First-principles data

[r²SCAN+rVV10] Al8P7As (space group Amm2), substitutional Pb impurity at the Al site (Pb(Al)) (site 6 of 6), 1 in every 16 substituted: substitution energy = 2.59 eV